Computed values

ZrBrCl (P21/m); HSE06; computed band gap 0.83 eV
monoclinic Al2Bi3Te3Br6Cl3 (Cm, monoclinic), spin polarisation off; r2SCAN+D4; enthalpy of formation -0.98 eV per atom